Simulation summary

With rev-vdW-DF2, we obtain for the band of the O-H stretch of hydrogen-bonded OH bonded to Si (the higher in wavenumber of 2 such; one mode per cell) at the reacting site before the step Sn-O-H* + HfCl4 → Sn-O-HfCl3* + HCl (earlier: SnCl4 binds at O-H and loses Cl as HCl, then H2O replaces the grafted group's Cl with OH, releasing HCl (three times)) on α-cristobalite SiO2(101) surface with 4.9 single silanol groups per nm² (simulation cell of 1.6 nm²) (remark: such values missed their lab check in r2SCAN+rVV10) a harmonic vibrational frequency of 3297 cm-1.
With r2SCAN+rVV10, we obtain for the band of the bend of OH bonded to two Hf (the 3rd highest in wavenumber of 4 such; one mode per cell) at the reacting site after the step O-H* + Si(nPr)Cl3 → O-Si(nPr)Cl2* + HCl on hydroxylated monoclinic HfO2(-111), with 2.3 terminal OH and 2.3 bridging OH per nm² (1.3 nm² cell) (remark: such values missed their lab check in r2SCAN+rVV10; the product may have lower forms) a harmonic vibrational frequency of 812 cm-1 and a harmonic wavenumber with deuterium substituted for hydrogen of 592 cm-1.
With rev-vdW-DF2, we obtain for the band of the symmetric Al-Mo stretch of Mo bonded to four Al, two Cl and O (mixed with the motion of the slab's own bonds; Mo-Cl stretch of Cl bonded to Mo; one mode per cell) at the reacting site after the step MoO2Cl2 → MoOCl2* + O* on Al(111) (clean) (simulation cell of 1.1 nm²) (remark: such values missed their lab check in r2SCAN+rVV10; the product may have lower forms; less sure, as it couples to atoms that were held) a harmonic vibrational frequency of 329 cm-1.
Calculations on the band of the Si-O stretch of O bonded to Mo and Si (one mode per cell) at the reacting site after the step MoO2Cl2 → MoO2Cl* + Cl* on clean (100) face of silicon with p(2×2)-ordered buckled dimers (simulation cell of 1.2 nm²) with r2SCAN+rVV10 (remark: the product may have lower forms) yield a harmonic vibrational frequency of 780 cm-1.
With GGA-PBEsol, we obtain for the band of the Si-H stretch of SiH3 bonded to O (the 3rd highest in wavenumber of 3 such; one mode per cell) at the reacting site after the step O-H* + SiH3(NiPr2) → O-SiH3* + HNiPr2 on amorphous InGaZnO4 with 6.9 OH per nm² (1.2 nm² cell) (remark: such values missed their lab check in r2SCAN+rVV10; one small patch, and a learned potential made the glass; the product may have lower forms) a harmonic vibrational frequency of 2039 cm-1.
With GGA-PBEsol, we obtain for the band of the antisymmetric deformation of CH3 bonded to three Mo (mixed with the umbrella of CH3 bonded to three Mo; the lower in wavenumber of 2 such; one mode per cell) at the reacting site after the step GaMe3 → GaMe2* + Me* on Mo(110) (clean) (simulation cell of 1.1 nm²) (remark: such values missed their lab check in r2SCAN+rVV10; the product may have lower forms) a harmonic vibrational frequency of 1220 cm-1.
With GGA-PBEsol, we obtain for the band of the bend of CH bonded to two C and Co (mixed with the C-C stretch of CH bonded to two C and Co; the highest in wavenumber of 6 such; 2 modes per cell) at the reacting site after the step CoCp(CO)2 → Co(C5H5)(CO)* + CO* on Rh(111) (clean) (simulation cell of 1.0 nm²) (remark: such values missed their lab check in r2SCAN+rVV10; the product may have lower forms) an intensity-weighted average harmonic wavenumber of 1398 cm-1.
With rev-vdW-DF2, we obtain for the band of the antisymmetric N-C stretch of CH3 bonded to N (mixed with the rock of CH3 bonded to N; one mode per cell) at the reacting site after the step SiMe3(NMe2) → SiMe3* + NMe2* on bare hexagonal La2O3(0001) (1.2 nm² cell) (remark: such values missed their lab check in r2SCAN+rVV10; the product may have lower forms) a harmonic vibrational frequency of 1131 cm-1.
Calculations on a gain peak (mostly the antisymmetric C-H stretch of CH3 bonded to N; the 3rd highest in wavenumber of 3 such) in the infrared difference spectrum (after less before, reacting groups only, field normal to the surface, 20 cm-1 line width) of the step O-H* + Hf(NMe2)4 → O-Hf(NMe2)3* + HNMe2 on (0001) face of 4H-SiC with each surface silicon capped by a single OH group (simulation cell of 1.0 nm²) with r2SCAN+rVV10 (remark: an idealized termination; the product may have lower forms) yield a harmonic vibrational frequency of 2959 cm-1.
Calculations on the band of the wag of NH2 bonded to Hf and Si (the lower in wavenumber of 2 such; one mode per cell) at the reacting site before the step N-HfCl(NH2)2* + NH3 → N-Hf(NH2)3* + HCl (earlier: HfCl4 binds at N-H and loses Cl as HCl, then NH3 replaces the grafted group's Cl with NH2, releasing HCl (twice)) on β-Si3N4(0001) with NH2 and NH coverages of 6.0 and 6.0 nm⁻² (simulation cell of 1.5 nm²) with GGA-PBEsol (remark: such values missed their lab check in r2SCAN+rVV10) yield a harmonic vibrational frequency of 821 cm-1.
Calculations on a nearest-neighbor Hf_Y–H_i pair in C-type Y2O3 (charge -1, C1 symmetry, local vibrational mode: the 2nd highest of 3) with PBEsol at r2SCAN's lattice yield a harmonic frequency of 1063 cm-1.
Calculations on a nearest-neighbor Al_Ga–Si_Ga pair in monoclinic Ga2O3 (charge +1, at a 6-fold site of Ga and a 4-fold site of Ga, Cs symmetry, local vibrational mode: the 2nd highest of 4) with PBEsol at r2SCAN's lattice (remark: its lab check passed, but had no case like this) yield a harmonic frequency of 861 cm-1.
Calculations on a nearest-neighbor Al_Ge–C_Ge pair in Ge-I (at the measured lattice, charge -1, C3v symmetry, local vibrational mode: the highest of 4, mainly a stretch of Al-C) with r²SCAN yield a harmonic frequency of 583 cm-1, an ω_harm (64-site cell, 1 k-point) of 596 cm-1 and a harmonic frequency with ¹³C substituted for ¹²C at the defect C atom of 564 cm-1.
With HSE06 at r2SCAN's lattice, we obtain for a nearest-neighbor F_O–H_i pair in rhombohedral LaAlO3 (space group R-3c) (charge 0, C1 symmetry, local vibrational mode: the 2nd highest of 3) an ω_harm (80-site cell, 1 k-point) of 1387 cm-1.
With PBEsol at r2SCAN's lattice, we obtain for a nearest-neighbor La_Zr–Si_Hf pair in ordered Hf0.5Zr0.5O2 (space group Pc) (polar orthorhombic phase, Hf and Zr in alternate (001) planes, charge -1, C1 symmetry, local vibrational mode: the 3rd highest of 3) (remark: its lab check passed, but had no case like this; may lie within the host's longitudinal optical band) a harmonic frequency of 776 cm-1.
Calculations on a nearest-neighbor N_O–Zn_Sn pair in rutile SnO2 (space group P42/mnm) (charge +2, C1 symmetry, further mode above the host's phonon bands: the 2nd highest of 2, largest on an O with 3 Sn as neighbours) with r²SCAN yield a harmonic frequency of 790 cm-1.